DFT results

crystal	space group	theory	magnetocrystalline anisotropy K [MJ/m³]	E_MCA [meV per magnetic atom]
Ti10GeBi6	P-31m	r2SCAN + spin-orbit coupling	-0.15	-0.076